DFT results

LDA predicts that intermetallic In$_{4}$Sn(001) (P4/nbm, tetragonal) (13.1 Å film) (remark: doubtful) has a vacuum work function of 4.00 eV. r²SCAN gives the (010) facet of yttrium lutetium scandium oxide Y$_{2}$LuScO$_{6}$ (P2$_{1}$/c, monoclinic) (5.5 Å film) an ionization energy of 5.79 eV. SevenNet-l3i5 (machine-learned potential) predicts that CoInSn (P4/mbm) has a formation energy of -0.08 eV atom⁻¹. PBEsol gives intermetallic Au$_{2}$CuSn$_{3}$(11-20) (P6$_{3}$22, hexagonal) (7.4 Å film) (remark: doubtful) a mean density of states in a window of roughly ±0.2 eV centred on E$_{F}$ of 0.547 states/eV per atom. PBEsol predicts that Sr2SnO4 (Cmce) has an effective mass of electrons of 0.39 m_0. r²SCAN gives Zn$_{3}$S$_{2}$Te (P3m1, trigonal) a unit-cell parameter a of 3.988 angstrom and a cell length c of 9.772 angstrom. PBEsol predicts that the gadolinium palladium silicide GdPd$_{2}$Si$_{2}$ (Fmmm, orthorhombic) has a volume per atom of 16.8 A^3/atom. PET-OMat-S (machine-learned potential) gives the cesium yttrium bromide CsY$_{2}$Br$_{7}$ (Cmmm, orthorhombic) a volume per atom of 37.2 A^3/atom. PBEsol+SOC predicts that the (11-20) facet of uranium vanadium oxide UV$_{2}$O$_{6}$ (P-31m, trigonal) (4.9 Å film) has a magnetization M of 0.02 μ_B/atom. LDA predicts that intermetallic Ti$_{2}$Ni$_{3}$Cu(11-20) (P-3m1, trigonal) (4.1 Å film) has a mean density of states in a window of roughly ±0.2 eV centred on E$_{F}$ of 0.954 states/eV per atom. HSE06 gives Ta substituting for Mo in Cs3MoO3F3 (R3) (1 in 4) a unit-cell parameter a of 6.812 angstrom, a cell length c of 16.54 angstrom, an average bond length at the dopant site (3 nearest neighbors) of 1.865 angstrom and a ΔV$_{atom}$/V$_{atom}$ of 0.743 %. r²SCAN predicts that the magnesium germanide Mg$_{3}$Ge$_{2}$ (P4/mbm, tetragonal) has a mean density of states in a window of roughly ±0.4 eV centred on E$_{F}$ of 0.269 states/eV per atom. HSE06 predicts that the (11-20) facet of manganese tin fluoride Mn$_{2}$SnF$_{6}$ (P-31m, trigonal) (11.1 Å film) has a theoretical band gap E$_{g}$ of 4.49 eV. RS-DDH gives K substituting for Ce in ceria (CeO2) (Fm-3m) (1 in 8) (remark: doubtful: the run may have ended in a false, metastable or unconverged electronic or spin state) a theoretical widest DOS gap near the Fermi level E$_{F}$ of 2.960 eV, a M$_{tot}$ per cell of 1 Bohr magnetons and a maximum spin magnetic moment on a single atom of 0.071 Bohr magnetons. In the lab, undoped CeO2 (Fm-3m) shows a band gap of 3.2 eV (approximate value). AM05 gives intermetallic Ta$_{2}$V$_{2}$CrRh (Pm, monoclinic) a mean density of states in a window of roughly ±0.4 eV centred on E$_{F}$ of 0.806 states/eV per atom. r²SCAN gives a Ni atom occupying a Cr lattice site (NiCr) (site 1 of 2) in calcium chromium hafnium oxide CaCr$_{2}$HfO$_{6}$ (R3, rhombohedral) (1 in 8) a ΔE$_{sub}$ of 3.71 eV.